DFT results

Ta₂O₅ (Cmmm, #65) by r²SCAN -> enthalpy of formation -3.1 eV atom⁻¹ [experiment: Ta2O5 (phase not stated): formation enthalpy = -489 kcal/mol (298 K)]
SnAlSrH(11-20) slab (P3m1, #156), film thickness 8.9 Å by r²SCAN -> surface energy per unit area 0.8 J m⁻²